Simulation summary

NaCuPaSe4 in P21/m by DFT (r2SCAN) → nearest neighbours (Cu–Se) 2.35 Å, nearest neighbours (Pa–Se) 2.74 Å, nearest neighbours (Na–Se) 2.97 Å
Ba2PtO4 in I41/acd by DFT (r2SCAN) → nearest neighbours (Pt–O) 2.04 Å, nearest neighbours (Ba–O) 2.60 Å
orthorhombic La₂Pt₃Sn₅ in Cmc2₁ by DFT (r2SCAN) → nearest neighbours (Pt–Sn) 2.68 Å, nearest neighbours (La–Pt) 2.92 Å, nearest neighbours (La–Sn) 3.25 Å
monoclinic PtIn₂I₈ in C2/m by r2SCAN+rVV10 → nearest neighbours (Pt–I) 2.63 Å, nearest neighbours (In–I) 2.66 Å
orthorhombic Sm₃Co₆Sn₅ in Immm by DFT (r2SCAN) → nearest neighbours (Co–Co) 2.53 Å, nearest neighbours (Co–Sn) 2.59 Å, nearest neighbours (Sm–Co) 3.04 Å
monoclinic HfTi₂Fe₄As₄ in Pm by DFT (r2SCAN) → nearest neighbours (Fe–As) 2.41 Å, nearest neighbours (Ti–As) 2.53 Å, nearest neighbours (Hf–As) 2.69 Å
tetragonal BaMnNiP₂ in I4̄m2 by DFT (r2SCAN) → nearest neighbours (Mn–P) 2.31 Å, nearest neighbours (Ni–P) 2.31 Å, nearest neighbours (Ba–P) 3.38 Å
tetragonal ordered FeGa₀.₅Al₀.₅ in P4/mmm by DFT (r2SCAN) → nearest neighbours (Fe–Fe) 2.61 Å, nearest neighbours (Ga–Al) 2.61 Å